Calculated properties

monoclinic Y3In3Ga2N8 (Pm), neutral V_{Ga} center (site 2 of 2), simulation box of 32 atoms
functional: r2SCAN
mean outward shift of the defect site's first shell of neighbours: 0.373 Å
largest shift of a host atom: 0.420 Å